First-principles data

1. Rh3Zn2In (No. 123): r2SCAN bulk modulus 187 GPa
2. Ca2Al3Ga5 (No. 38), (010)-plane biaxial strain: +3%: PBEsol (remark: doubtful) strain energy E_s 12.75 meV/atom